Simulation summary

When the mean line of the regular Si atoms inside the 4H-SiC in a stack of 4H-SiC with SiO2 films on its polar faces (model 3) is calculated with HSE06 ΔSCF (remark: one small model of the interface), the binding energy of the silicon 2p core level from the top of the 4H-SiC valence band, calibrated using one experimental line is 99.23 eV. We ran r²SCAN ΔSCF on HSE06 geometries on the mean line of the regular Si atoms inside the amorphous SiO2 in a stack of β-phase Ga2O3(001) with an amorphous SiO2 overlayer (remark: one small model of the interface) and found that its core-level Si 2p binding energy (from the valence band maximum of β-Ga2O3, calibrated to one measured line) is 100.50 eV.